amorphous SiO2 film surface with an areal OH density of 4.1/nm², reaction O-H* + MoO2Cl2 → O-MoO2Cl* + HCl at a full inhibitor layer of butylphosphonic acid (bound by BuPO3H2 + OH* → PC4H10O3* + H2O; 3.4 per nm²), less one molecule per cell,, slab cell with a surface area of 1.45 nm² by HSE06-D3(BJ)//r²SCAN+rVV10 (remark: not checked against measurements; an unconfirmed saddle; one patch of a glass that a learned potential made; the slab has a lower form) → transition-state level, with the zero of energy at the separated reactants -0.33 eV, activation energy E_a referenced to the adsorbed state 1.09 eV